Q: What does r2SCAN+rVV10//rev-vdW-DF2 give for the formation of Al(N(CH₃)₂)F* and F* from Al(N(CH₃)₂)F₂* on the RuAl(100) surface terminated by aluminum (remark: this method puts whole depositions too far uphill)?
A: The reaction energy (each species adsorbed separately) is 1.01 eV.

Q: What does r2SCAN on HSE06 geometries give for a Si vacancy (V_Si) in zinc-blende SiGe (an ordered alloy, charge -2, spin 1, about C3v symmetry, nucleus: Si with 4 Ge at 2.40 to 2.41 Å, 2.41 Å from the atom with the most spin, mean of 3 alike) (remark: the ground state is unsure)?
A: The net spin on the atom (in its Voronoi cell) is 0.026 electrons.